Within r2SCAN with independent particles and HSE06's gap, monoclinic Li$_{2}$Ge$_{3}$ON$_{4}$ (space group Cm) (gap: HSE06, wavelength: 589, thickness: 500) is found to have a difference in optical absorption threshold between polarizations of 1.28 eV, a linear absorption coefficient at a wavelength of 589 nm of 0.00 per μm, a theoretical maximum solar cell efficiency for a film 500 nm thick of 1.7 %, an ε$_{∞}$ (IPA) of 4.26 and an Abbe number V$_{d}$ of 29.7.

NbSe2Br2 (space group P-1) was studied in r2SCAN with independent particles and HSE06's gap, where its difference in optical absorption threshold between polarizations equals 0.21 eV.

rhombohedral ZnAl$_{2}$S$_{4}$ (space group R-3m) (gap: HSE06, wavelength: 589, thickness: 500) was studied in r2SCAN with independent particles and HSE06's gap, where its difference in optical absorption threshold between polarizations equals 0.59 eV, its linear absorption coefficient at a wavelength of 589 nm equals 0.00 per μm, its theoretical maximum solar cell efficiency for a film 500 nm thick equals 1.1 % and its ε$_{∞}$ (IPA) equals 5.12.

Within r2SCAN+rVV10 with independent particles and HSE06's gap, orthorhombic CaHF (space group Pnma) (gap: HSE06, wavelength: 589, thickness: 500) is found to have a difference in optical absorption threshold between polarizations of 0.27 eV, a linear absorption coefficient at a wavelength of 589 nm of 0.00 per μm, an ε$_{∞}$ (IPA) of 2.90 and an Abbe number V$_{d}$ of 33.7.

trigonal Li$_{3}$LaSb$_{2}$ (space group P-3m1) was studied in an independent-particle absorption spectrum (r2SCAN, shifted to G0W0's gap), where its difference in optical absorption threshold between polarizations equals 0.02 eV, its theoretical maximum solar cell efficiency for a film 500 nm thick equals 5.0 %, its linear absorption coefficient at a wavelength of 1064 nm equals 0.00 per μm, its Δn at 1064 nm equals 0.242, its refractive index n (λ = 1064 nm) equals 4.07 and its calculated offset of the absorption edge above E$_{g}$ equals 0.83 eV.

NaCuCO3 (space group P21/m) (gap: HSE06, wavelength: 589, thickness: 500) was studied in r2SCAN with independent particles and HSE06's gap, where its difference in optical absorption threshold between polarizations equals 1.16 eV, its linear absorption coefficient at a wavelength of 589 nm equals 0.00 per μm, its theoretical maximum solar cell efficiency for a film 500 nm thick equals 0.7 %, its ε$_{∞}$ (IPA) equals 3.37 and its Abbe number V$_{d}$ equals 16.0.

Cu6W5S10I6 (space group P1) (gap: HSE06, wavelength: 589, thickness: 500) was studied in r2SCAN+rVV10 with independent particles and HSE06's gap, where its difference in optical absorption threshold between polarizations equals 0.14 eV, its linear absorption coefficient at a wavelength of 589 nm equals 0.02 per μm, its theoretical maximum solar cell efficiency for a film 500 nm thick equals 8.9 % and its ε$_{∞}$ (IPA) equals 7.53.

monoclinic SbTeI (space group C2/m) was studied in r2SCAN+D4 with independent particles and HSE06's gap, where its difference in optical absorption threshold between polarizations equals 0.15 eV.

monoclinic AgWO$_{3}$(OH)·H$_{2}$O (space group P2$_{1}$) (gap: HSE06, wavelength: 589, thickness: 500) was studied in r2SCAN+rVV10 with independent particles and HSE06's gap, where its difference in optical absorption threshold between polarizations equals 0.31 eV, its linear absorption coefficient at a wavelength of 589 nm equals 0.00 per μm, its theoretical maximum solar cell efficiency for a film 500 nm thick equals 1.2 %, its ε$_{∞}$ (IPA) equals 4.27 and its Abbe number V$_{d}$ equals 18.9.

Within an independent-particle absorption spectrum (r2SCAN+rVV10, shifted to G0W0's gap), orthorhombic GeTe (space group Pnma) is found to have a difference in optical absorption threshold between polarizations of 0.10 eV, a theoretical maximum solar cell efficiency for a film 500 nm thick of 13.4 %, a linear absorption coefficient at a wavelength of 1064 nm of 0.41 per μm, a Δn at 1064 nm of 0.903, a refractive index n (λ = 1064 nm) of 4.49 and a calculated offset of the absorption edge above E$_{g}$ of 0.65 eV. When GeTe (R3m) is measured, the refractive index is 6.

Ga6S7 (space group P-3m1) (gap: own, wavelength: 1550, thickness: 500) was studied in r2SCAN with independent particles and r2SCAN's gap, where its difference in optical absorption threshold between polarizations equals 0.08 eV, its linear absorption coefficient at a wavelength of 1550 nm equals 0.00 per μm, its theoretical maximum solar cell efficiency for a film 500 nm thick equals 7.7 % and its ε$_{∞}$ (IPA) equals 6.45.

rhombohedral Li$_{3}$Al$_{2}$Nb$_{3}$O$_{12}$ (space group R3) (gap: HSE06, wavelength: 589, thickness: 500) was studied in r2SCAN with independent particles and HSE06's gap, where its difference in optical absorption threshold between polarizations equals 0.28 eV, its linear absorption coefficient at a wavelength of 589 nm equals 0.00 per μm, its ε$_{∞}$ (IPA) equals 4.44 and its Abbe number V$_{d}$ equals 26.4.

Within an independent-particle absorption spectrum (r2SCAN, shifted to G0W0's gap), trigonal NaLi$_{2}$LaAs$_{2}$ (space group P-3m1) is found to have a difference in optical absorption threshold between polarizations of 0.02 eV, a theoretical maximum solar cell efficiency for a film 500 nm thick of 13.9 %, a linear absorption coefficient at a wavelength of 1064 nm of 0.00 per μm, a Δn at 1064 nm of 0.022, a refractive index n (λ = 1064 nm) of 3.19 and a calculated offset of the absorption edge above E$_{g}$ of 0.71 eV.

hexagonal CsSnP (space group P6$_{3}$mc) was studied in r2SCAN with independent particles and HSE06's gap, where its difference in optical absorption threshold between polarizations equals 0.84 eV.

orthorhombic CdSnSeBr$_{2}$ (space group Cmcm) (gap: HSE06, wavelength: 589, thickness: 500) was studied in r2SCAN with independent particles and HSE06's gap, where its difference in optical absorption threshold between polarizations equals 0.24 eV, its linear absorption coefficient at a wavelength of 589 nm equals 0.00 per μm, its theoretical maximum solar cell efficiency for a film 500 nm thick equals 3.9 %, its ε$_{∞}$ (IPA) equals 5.72 and its Abbe number V$_{d}$ equals 10.8.

Within r2SCAN+rVV10 with independent particles and G0W0's gap, rhombohedral BaTiO$_{3}$ (gap: G0W0, wavelength: 589, thickness: 500) is found to have a difference in optical absorption threshold between polarizations of 0.03 eV, a linear absorption coefficient at a wavelength of 589 nm of 0.00 per μm, an ε$_{∞}$ (IPA) of 4.84 and an Abbe number V$_{d}$ of 24.9. Experiment gives BaTiO3 (P4mm) an electronic permittivity of 5.4.